{"formula": "Ir(EtCp)(chd) adsorbed on Ir(111)", "case": "chd: 1,3-cyclohexadiene", "xc": "rev-vdW-DF2", "change in zero-point energy upon adsorption [eV]": -0.06, "net Bader charge of the adsorbate [e]": 0.43, "ΔΦ (after minus before adsorption) at one adsorbate per 1.61 nm² [eV]": -1.83, "highest harmonic vibrational frequency of the adsorbate [cm^-1]": 3161}
{"formula": "Ru(Me-amd)2(CO)2 adsorbed on Ru(10-15)", "case": "Me-amd: N,N'-dimethylacetamidinate", "xc": "rev-vdW-DF2", "remark": "some starts fell apart, so it may be short-lived", "change in zero-point energy upon adsorption [eV]": 0.01, "net Bader charge of the adsorbate [e]": -1.19, "ΔΦ (after minus before adsorption) at one adsorbate per 1.69 nm² [eV]": -0.75, "highest harmonic vibrational frequency of the adsorbate [cm^-1]": 3060}
{"formula": "SiF4/C49-TiSi2(021) (Si-terminated, a < c < b)", "xc": "rev-vdW-DF2", "change in zero-point energy upon adsorption [eV]": 0.02, "net Bader charge of the adsorbate [e]": -0.06, "ΔΦ (after minus before adsorption) at one adsorbate per 1.36 nm² [eV]": 0.03, "highest harmonic vibrational frequency of the adsorbate [cm^-1]": 978}
{"formula": "CH3C(CH2)NH2 adsorbed on the Al-terminated θ-CuAl2(001) surface", "xc": "rev-vdW-DF2", "change in zero-point energy upon adsorption [eV]": 0.04, "net Bader charge of the adsorbate [e]": -1.48, "ΔΦ (after minus before adsorption) at one adsorbate per 1.46 nm² [eV]": -0.43, "highest harmonic vibrational frequency of the adsorbate [cm^-1]": 3328}
{"formula": "Al(CH3CH(CH2)CH3)2Cl adsorbed on the Al-terminated RuAl(100) surface", "xc": "rev-vdW-DF2", "change in zero-point energy upon adsorption [eV]": -0.03, "net Bader charge of the adsorbate [e]": -0.50, "ΔΦ (after minus before adsorption) at one adsorbate per 1.61 nm² [eV]": 0.02, "highest harmonic vibrational frequency of the adsorbate [cm^-1]": 3025}
{"formula": "CO2 adsorbed on Sc/Si-terminated ScSi(010) (axes c < a < b)", "xc": "rev-vdW-DF2", "remark": "the program warned about an electronic state", "change in zero-point energy upon adsorption [eV]": -0.03, "net Bader charge of the adsorbate [e]": -2.30, "ΔΦ (after minus before adsorption) at one adsorbate per 1.16 nm² [eV]": 0.43, "highest harmonic vibrational frequency of the adsorbate [cm^-1]": 1110}
{"formula": "Si-terminated TaSi2(10-12) slab with adsorbed cyclo[CH2CH2CH2CH2CH2]", "xc": "rev-vdW-DF2", "change in zero-point energy upon adsorption [eV]": 0, "net Bader charge of the adsorbate [e]": -0.06, "ΔΦ (after minus before adsorption) at one adsorbate per 1.53 nm² [eV]": -0.11, "highest harmonic vibrational frequency of the adsorbate [cm^-1]": 2992}
{"formula": "C2H6 on CsCl-type RuSi(110) terminated by both Ru and Si", "xc": "rev-vdW-DF2", "change in zero-point energy upon adsorption [eV]": 0, "net Bader charge of the adsorbate [e]": -0.03, "ΔΦ (after minus before adsorption) at one adsorbate per 0.97 nm² [eV]": -0.27, "highest harmonic vibrational frequency of the adsorbate [cm^-1]": 3010}
{"formula": "MoCl5 adsorbate on Mo(110)", "xc": "rev-vdW-DF2", "remark": "some starts fell apart, so it may be short-lived", "change in zero-point energy upon adsorption [eV]": 0.01, "net Bader charge of the adsorbate [e]": -1.92, "ΔΦ (after minus before adsorption) at one adsorbate per 1.12 nm² [eV]": 0.49, "highest harmonic vibrational frequency of the adsorbate [cm^-1]": 342}
{"formula": "cyclo-CH2CH2CH2CH2CH2 adsorption structure on HfN(100) with Hf/N surface termination", "xc": "rev-vdW-DF2", "remark": "the program warned about an electronic state", "change in zero-point energy upon adsorption [eV]": -0.03, "net Bader charge of the adsorbate [e]": -0.10, "ΔΦ (after minus before adsorption) at one adsorbate per 1.03 nm² [eV]": -0.41, "highest harmonic vibrational frequency of the adsorbate [cm^-1]": 3000}
{"formula": "atomic I adsorbed on Si-terminated hexagonal MoSi2(10-11)", "xc": "rev-vdW-DF2", "remark": "the surface itself rearranges", "change in zero-point energy upon adsorption [eV]": 0.02, "net Bader charge of the adsorbate [e]": -0.37, "ΔΦ (after minus before adsorption) at one adsorbate per 1.07 nm² [eV]": -0.22, "highest harmonic vibrational frequency of the adsorbate [cm^-1]": 115}
{"formula": "MoI4 on the Si-terminated (110) surface of Mo5Si3", "xc": "rev-vdW-DF2", "remark": "some starts fell apart, so it may be short-lived", "change in zero-point energy upon adsorption [eV]": 0.02, "net Bader charge of the adsorbate [e]": -0.73, "ΔΦ (after minus before adsorption) at one adsorbate per 1.01 nm² [eV]": 0.22, "highest harmonic vibrational frequency of the adsorbate [cm^-1]": 242}
{"formula": "SiF3N(CH3)2 adsorbed on Si-terminated IrSi(011) (axes b < a < c)", "xc": "rev-vdW-DF2", "change in zero-point energy upon adsorption [eV]": 0.04, "net Bader charge of the adsorbate [e]": -0.05, "ΔΦ (after minus before adsorption) at one adsorbate per 1.57 nm² [eV]": -0.67, "highest harmonic vibrational frequency of the adsorbate [cm^-1]": 3032}
{"formula": "SiI3CH2CHCH2/NiSi(111) with mixed Ni/Si termination", "xc": "rev-vdW-DF2", "change in zero-point energy upon adsorption [eV]": 0.03, "net Bader charge of the adsorbate [e]": -1.16, "ΔΦ (after minus before adsorption) at one adsorbate per 1.16 nm² [eV]": -0.27, "highest harmonic vibrational frequency of the adsorbate [cm^-1]": 2965}
{"formula": "Al(CH3CH(CH2)CH3)2(CH3) adsorbed on Al-terminated Al3Ti(110)", "xc": "rev-vdW-DF2", "remark": "some starts fell apart, so it may be short-lived", "change in zero-point energy upon adsorption [eV]": 0.02, "net Bader charge of the adsorbate [e]": -0.61, "ΔΦ (after minus before adsorption) at one adsorbate per 1.87 nm² [eV]": -0.13, "highest harmonic vibrational frequency of the adsorbate [cm^-1]": 3023}
{"formula": "CH3OH on the Si-terminated (111) surface of NiSi2", "xc": "rev-vdW-DF2", "change in zero-point energy upon adsorption [eV]": 0.05, "net Bader charge of the adsorbate [e]": -0.05, "ΔΦ (after minus before adsorption) at one adsorbate per 1.15 nm² [eV]": -0.88, "highest harmonic vibrational frequency of the adsorbate [cm^-1]": 3392}